Computed values

Calculations on a neutral gallium antisite on the palladium site (Ga_Pd) in Ca-Pd-Ga compound Ca2Pd3Ga (R-3m) (24-atom simulation cell) with HISS yield an average DOS within approximately ±0.4 eV of the Fermi level of 0.305 states/eV per atom.
With LDA, we obtain for W substituting for Ta in Zr3TaSi2 (Fmm2) (1 in 6) an average DOS within approximately ±0.4 eV of the Fermi level of 0.496 states/eV per atom.